RPBE//rev-vdW-DF2 predicts that the reaction [NiCl2]2(g) + 4 SiH2Cl2(g) → Ni2Si(s) + 3 SiCl4(g) + 4 H2(g) (remark: this method missed its lab check, putting depositions too far uphill) has a ZPE-uncorrected reaction energy (electronic energies only) of -5.36 eV, a Δ_rG at 200 °C, p_i = 1 bar for every gas of -5.68 eV, a Δ_rG at 300 °C, p_i = 1 bar for every gas of -5.72 eV and a Δ_rG at 400 °C, p_i = 1 bar for every gas of -5.76 eV.